With MACE-MPA-0 (machine-learned potential), we obtain for the (100) facet of HgZnSe₂ (mercury zinc selenide) [Pna2₁] (10.7 Å thick film) a surface energy γ of 0.18 J m-2.
With DFT-r2SCAN, we obtain for the S_O defect in Ba₂ZrSnO₆ (barium zirconium tin oxide) [I4/mmm] (on 1 of 18 sublattice sites) an energy of substitution of 3.82 eV.
With DFT-HSE06, we obtain for a neutral Si vacancy (site 3 of 3) in Sn2GeSi [Cm] (24-atom cell) a density of states within about 0.4 eV of the Fermi energy of 0.149 states/eV per atom.
Calculations on the Ge_Al defect (next to 2 As and 2 P) in Al₃PAs₂ [I4̄m2] (on 1 of 15 sublattice sites) with DFT-r2SCAN yield a computed largest spacing between adjacent energy levels near the Fermi level of 1.703 eV and a computed energy separation between the highest filled and lowest empty states of 0.000 eV.
With DFT-r2SCAN, we obtain for Ga substituting for Ge (site 3 of 7) in Ge7C [Pm] (1 in 28) an energy of substitution of -0.11 eV.
With HISS, we obtain for inverse perovskite Sr₃SnO a computed largest spacing between adjacent energy levels near the Fermi level of 0.330 eV and a computed energy separation between the highest filled and lowest empty states of 0.330 eV.
Calculations on the (101̄0) facet of rubidium nickel tribromide (RbNiBr₃) [P6₃/mmc] (18.8 Å thick film) with optPBE-vdW (remark: not the ground state) yield a magnetic moment of 0.40 μB/atom.
With DFT-PBEsol, we obtain for the Ti_Hf defect (3-fold site) in Hf₄SeS [P6̄m2] (on 1 of 16 sublattice sites) a density of states within about 0.4 eV of the Fermi energy of 0.492 states/eV per atom.